{"formula": "Ga8Te3Se4S", "sg": "P1", "case": "As substituting for Se (site 3 of 4), 1 in 8", "xc": "r2SCAN+D3(BJ)", "remark": "doubtful: the moment doesn't fit the electron count, so bands are partly filled on this k-mesh", "net spin magnetization integrated over the cell [μB]": 0.556, "maximum atom-resolved spin moment [μB]": 0.054}
{"formula": "Cu2ZnSiSe4", "sg": "Pmn21", "case": "Sb substituting for Si, 1 in 4", "xc": "r2SCAN+D3(BJ)", "net spin magnetization integrated over the cell [μB]": 0.974, "maximum atom-resolved spin moment [μB]": 0.130}
{"formula": "SrLaNiO4", "sg": "No. 107", "case": "Co_Ni, 1-in-5 replacement", "xc": "r²SCAN", "net spin magnetization integrated over the cell [μB]": 4, "maximum atom-resolved spin moment [μB]": 0.998}
{"formula": "BiInMn2O6", "sg": "No. 146", "case": "Co_Mn (site 1 of 2), 1-in-8 replacement", "xc": "TM", "net spin magnetization integrated over the cell [μB]": 28, "maximum atom-resolved spin moment [μB]": 3.924}
{"formula": "KLiBr2", "sg": "Cmcm", "case": "neutral Li vacancy, 32-atom cell", "xc": "MGGAC", "remark": "doubtful: the moment doesn't fit the electron count, so bands are partly filled on this k-mesh", "net spin magnetization integrated over the cell [μB]": 0.887, "maximum atom-resolved spin moment [μB]": 0.142}
{"formula": "K2MgCl2I2", "sg": "I4/mmm", "case": "Te substituting for Cl, 1 in 10", "xc": "LDA", "net spin magnetization integrated over the cell [μB]": 1, "maximum atom-resolved spin moment [μB]": 0.600}
{"formula": "Rh7Ni2", "sg": "P-31m", "case": "Pt substituting for Ni, 1 in 6", "xc": "GGA-PBEsol", "remark": "doubtful", "net spin magnetization integrated over the cell [μB]": 3.413}
{"formula": "ordered AlP0.75As0.25", "sg": "No. 25", "case": "Pb_Al (next to 4 P), 1-in-16 replacement", "xc": "MS1", "net spin magnetization integrated over the cell [μB]": 0.996, "maximum atom-resolved spin moment [μB]": 0.120}